Compound, Space group, Case, Functional, Remark, Result
Y3O, "R-3c, rhombohedral", "Cl(O) defect, substitution level 1/8", r2SCAN, -, density of states within about 0.4 eV of the Fermi level 1.010 states/eV per atom
Sn2Ge3, "Cm, monoclinic", -, HISS, -, density of states within about 0.4 eV of the Fermi level 0.030 states/eV per atom
La4Pt3Ag, "Pmm2, orthorhombic", "Au(Ag) defect, substitution level 1/4", r2SCAN, -, density of states within about 0.4 eV of the Fermi level 0.765 states/eV per atom
eta2-AlCu, "C2/m, monoclinic", "Hg(Al) defect (next to 3 Al and 8 Cu), 10% Hg-doped", HSE06, -, density of states within about 0.4 eV of the Fermi level 0.188 states/eV per atom
PdNiAuIn, "Pmmm, orthorhombic", -, r2SCAN, -, density of states within about 0.4 eV of the Fermi level 0.413 states/eV per atom
NiAg8, I4/mmm, -, rMS-RPBEl, -, density of states within about 0.4 eV of the Fermi level 0.442 states/eV per atom
HfTa2Nb3C6, "P3m1, trigonal", "V(Ta)⁰ defect (site 2 of 2), 48-site supercell", HISS, -, density of states within about 0.4 eV of the Fermi level 0.235 states/eV per atom
TaIr4Al5, "P4/mmm, tetragonal", "Nb(Ta) defect, substitution level 1/4", r²SCAN+SOC, -, density of states within about 0.4 eV of the Fermi level 0.251 states/eV per atom
AuGa, "Pnma, orthorhombic", -, HSE06, doubtful: it relaxed to a cell whose proportions differ from the given one's by over 8%, density of states within about 0.4 eV of the Fermi level 0.217 states/eV per atom
Zr2Ta2MoC5, C2/m, -, optB88-vdW, -, density of states within about 0.4 eV of the Fermi level 0.294 states/eV per atom
Sc3Ir2Sn, P4/mmm, "neutral O interstitial, 24-atom cell", HSE06, -, density of states within about 0.4 eV of the Fermi level 0.276 states/eV per atom
Hf2Ta3Mo3C8, "P1, triclinic", "Ta(Hf)⁰ defect (site 1 of 2), 32-site supercell", r2SCAN, "doubtful: the cells may differ in a second way, such as a distortion that only some of them made, so their differences needn't come from the stated change", density of states within about 0.4 eV of the Fermi level 0.266 states/eV per atom
Zr2Ni4AlSb, "C2/m, monoclinic", -, PBEsol, -, density of states within about 0.4 eV of the Fermi level 0.560 states/eV per atom
Hf6InN, "R-3, rhombohedral", "In(Hf)⁰ defect, 32-site supercell", r2SCAN, -, density of states within about 0.4 eV of the Fermi level 0.720 states/eV per atom
Ni7Ru, "P-6m2, hexagonal", -, PBEsol, -, density of states within about 0.4 eV of the Fermi level 1.702 states/eV per atom; spin polarisation near the Fermi level -34.24 %; largest spin moment on one atom 0.713 μB; energy of mixing from Ru and Ni in the P63/mmc structure 60.80 meV/atom
Pd6InSb, P-6m2, "neutral N interstitial, 24-atom cell", r2SCAN, -, density of states within about 0.4 eV of the Fermi level 0.400 states/eV per atom
TiPt4S4Se6, "P3m1, trigonal", -, r2SCAN, -, density of states within about 0.4 eV of the Fermi level 0.193 states/eV per atom
TaNb2WCo12, "P3m1, trigonal", "Hf(Nb) defect (site 1 of 2), substitution level 1/6", BEEF-vdW, -, density of states within about 0.4 eV of the Fermi level 1.027 states/eV per atom
Ca4Cu3Al, Pmm2, -, HSE06, -, density of states within about 0.4 eV of the Fermi level 0.541 states/eV per atom
YIn7, "Fm-3m, cubic", "Tl(In) defect (next to 10 In and 2 Y), substitution level 1/28", LDA, -, density of states within about 0.4 eV of the Fermi level 0.486 states/eV per atom
MgScHfFe, "P4mm, tetragonal", "V(Mg)⁰ defect, 32-site supercell", HSE06, -, density of states within about 0.4 eV of the Fermi level 0.440 states/eV per atom; spin polarisation near the Fermi level 16.10 %; net spin moment of the cell 6.591 μB; largest spin moment on one atom 1.891 μB
CaMgCu, Pbcm, -, HSEsol, -, density of states within about 0.4 eV of the Fermi level 0.440 states/eV per atom
Si4Sn3Ge, "P-43m, cubic", "Ga(Si) defect, 25% Ga-doped", LAK, -, density of states within about 0.4 eV of the Fermi level 0.335 states/eV per atom
Zr4NiCu, "I422, tetragonal", "V(Ni)⁰ defect, 24-site supercell", PBEsol, -, density of states within about 0.4 eV of the Fermi level 1.153 states/eV per atom
Fe2Pt3Ni3, "Pmmm, orthorhombic", "Pt(Ni)⁰ defect (site 3 of 3), 32-site supercell", PBEsol, -, density of states within about 0.4 eV of the Fermi level 0.973 states/eV per atom; spin polarisation near the Fermi level -49.30 %; net spin moment of the cell 37.29 μB; largest spin moment on one atom 3.081 μB
MgLa2Pt3Sn4, "P-4m2, tetragonal", "Mg(Sn)⁰ defect (site 3 of 3), 30-site supercell", r2SCAN, -, density of states within about 0.4 eV of the Fermi level 0.427 states/eV per atom
CoCuO3, "R-3, rhombohedral", "V(Co)⁰ defect, 40-site supercell", LDA, -, density of states within about 0.4 eV of the Fermi level 0.854 states/eV per atom; spin polarisation near the Fermi level -3.70 %; net spin moment of the cell 2.45 μB; largest spin moment on one atom 0.494 μB
PdNiGe, P4/nmm, "Au substituting for Pd, 12.5% Au", PBEsol, -, density of states within about 0.4 eV of the Fermi level 0.310 states/eV per atom
WRuGe2, "Fm-3m, cubic", "W(Ge)⁰ defect, 32-site supercell", HISS, -, density of states within about 0.4 eV of the Fermi level 0.753 states/eV per atom
Zr5Ni4Al, P4/m, "Sc substituting for Zr (4-fold site), 1 in 15", PBEsol, -, density of states within about 0.4 eV of the Fermi level 0.789 states/eV per atom
La3ScPd12, P4/mmm, "neutral La interstitial, 32-atom cell", MGGAC, -, density of states within about 0.4 eV of the Fermi level 0.286 states/eV per atom
Hf2Nb2VC5, R3m, -, HSE06, -, density of states within about 0.4 eV of the Fermi level 0.260 states/eV per atom